At the r²SCAN level, ordered CaMg0.75Zn0.25 [P4/mmm, tetragonal] shows a real relative permittivity (n² − k²) at 633 nm of -6.7 and an imaginary part of the dielectric function at 633 nm of 9.7. According to r2SCAN+U, Ba3Ti2O6 [I4/mmm, tetragonal] has a real relative permittivity (n² − k²) at 633 nm of 4.0 and an imaginary part of the dielectric function at 633 nm of 2.3. At the r²SCAN level, Pd12PtSb3 [P4/mmm, tetragonal] shows a real relative permittivity (n² − k²) at 633 nm of -5.1 and an imaginary part of the dielectric function at 633 nm of 31. At the r²SCAN level, Ca2Pt4ZnGe3 [P-4m2, tetragonal] shows a real relative permittivity (n² − k²) at 633 nm of -9.9 and an imaginary part of the dielectric function at 633 nm of 13. At the r²SCAN level, TiNb2B4 [Immm] shows a real relative permittivity (n² − k²) at 633 nm of 2.8 and an imaginary part of the dielectric function at 633 nm of 22. At the r²SCAN level, Ti2GaAl3 [Cmmm] shows a real relative permittivity (n² − k²) at 633 nm of 2.1 and an imaginary part of the dielectric function at 633 nm of 23. According to r²SCAN, Hf3RuZn2 [P4/mmm, tetragonal] has a real relative permittivity (n² − k²) at 633 nm of 3.5 and an imaginary part of the dielectric function at 633 nm of 31. At the r²SCAN level, Y2Pd2Zn3 [C2/m] shows a real relative permittivity (n² − k²) at 633 nm of -8.2 and an imaginary part of the dielectric function at 633 nm of 17. At the r²SCAN level, Ag5ZnGa2 [Pbam, orthorhombic] shows a real relative permittivity (n² − k²) at 633 nm of -22 and an imaginary part of the dielectric function at 633 nm of 7.0. At the r²SCAN level, MgZnSi [F-43m, cubic] shows a real relative permittivity (n² − k²) at 633 nm of 39 and an imaginary part of the dielectric function at 633 nm of 19. At the r²SCAN level, YNi2Al5 [I4/mmm, tetragonal] shows a real relative permittivity (n² − k²) at 633 nm of 0.91 and an imaginary part of the dielectric function at 633 nm of 17. According to r²SCAN, Sr2Pt4ZnSi3 [P-4m2, tetragonal] has a real relative permittivity (n² − k²) at 633 nm of -7.1 and an imaginary part of the dielectric function at 633 nm of 13. According to r²SCAN, Ba2Pt4Ga3Sn [P-4m2, tetragonal] has a real relative permittivity (n² − k²) at 633 nm of -11 and an imaginary part of the dielectric function at 633 nm of 16. According to r²SCAN, Ti2CAs [P63/mmc, hexagonal] has a real relative permittivity (n² − k²) at 633 nm of 3.8 and an imaginary part of the dielectric function at 633 nm of 17. According to r²SCAN, Ca2Zn12Ga5 [R-3m, rhombohedral] has a real relative permittivity (n² − k²) at 633 nm of -20 and an imaginary part of the dielectric function at 633 nm of 36. According to r²SCAN, Mg2Ag2Zn5Al [P4/mbm, tetragonal] has a real relative permittivity (n² − k²) at 633 nm of -28 and an imaginary part of the dielectric function at 633 nm of 22.